DFT results

Q: What does DFT-r2SCAN give for NaSnY [P63/mmc]?
A: The B_0 is 47 GPa.

Q: What does DFT-r2SCAN give for CaLa2Pd2 [R-3]?
A: The B_0 is 49 GPa.

Task: estimate the DFT-r2SCAN result for ScTaBC [Cmcm].
Answer: B_0 214 GPa

Q: What does DFT-r2SCAN give for Cd2Cu2MnTi2 [I4/mmm]?
A: The B_0 is 118 GPa.

Q: What does DFT-r2SCAN give for CaGd5Y2N8 [I4/mmm]?
A: The B_0 is 153 GPa.

Task: estimate the DFT-r2SCAN result for MgTe [F-43m].
Answer: B_0 37 GPa

Task: estimate the DFT-r2SCAN result for SrLa8Zr7N16 [P1].
Answer: B_0 175 GPa

Q: What does DFT-r2SCAN give for AlMg15Te16 [C2/m]?
A: The B_0 is 31 GPa.

Q: What does DFT-r2SCAN give for Al3FeZr2 [P63/mmc]?
A: The B_0 is 121 GPa.

Task: estimate the DFT-r2SCAN result for GeO5Sc2 [C2/c].
Answer: B_0 154 GPa

Task: estimate the DFT-r2SCAN result for Dy2NaO4Rb [P63/mmc].
Answer: B_0 90 GPa

Task: estimate the r2SCAN+rVV10 result for BiSiZr [I4/mmm].
Answer: B_0 98 GPa

Task: estimate the r2SCAN+rVV10 result for CdHg2Te4Zn [I-4].
Answer: B_0 45 GPa

Q: What does DFT-r2SCAN give for O5TeZr [P21/c]?
A: The B_0 is 123 GPa.

Task: estimate the DFT-r2SCAN result for TiPd [Pnma].
Answer: B_0 155 GPa

Q: What does DFT-r2SCAN give for Co3Fe2Ga [P-3m1]?
A: The B_0 is 208 GPa.